First-principles data

crystal	case	functional	remark	band velocity at EF normalised to the undoped value after correction for band folding by the dopant array	Bloch spectral weight of the unfolded band at the Fermi level EF [%]	fraction of the band's weight on sulfur at the Fermi surface [%]	band weight on replaced host atom (undoped, at FS) [%]
InN (P63mc) with S on 1.39% of the N sites (4.5×10²⁰ cm⁻³)	periodic array of neutral dopants, at the undoped r2SCAN lattice, no spin-orbit coupling	LAK on r2SCAN geometries	not checked against measurements	1	99	0.5	0.8